First-principles data

Calculations on a film, in (001) orientation, of CdHgTe$_2$ (thickness t ≈ 12 Å (ordered-cell indices), S substitution at the outermost Te sites) with WC yield a theoretical direct gap E$_g$,dir of 0.739 eV.

With r2SCAN, we obtain for FeRh$_2$S$_4$ [I4$_1$/amd, No. 141] a D(E) averaged from about 0.4 eV below to about 0.4 eV above E$_F$ of 0.571 states/eV per atom.